{"formula": "Ti3AuO", "sg": "Pm-3m", "xc": "r2SCAN+DMFT at 600 K with no U on the anions", "ratio of DMFT to DFT optical spectral weight up to 0.5 eV [%]": 91, "light transmittance τv (metal film, thickness 10 nm, DMFT) [%]": 27, "DMFT solar absorptance of a flat surface [%]": 43.1, "optical absorption coefficient α at λ = 5000 nm (DMFT) [per μm]": 29.6, "reflectivity at 5000 nm (DMFT) [%]": 86, "Eg from paramagnetic DMFT optics [eV]": 0.0}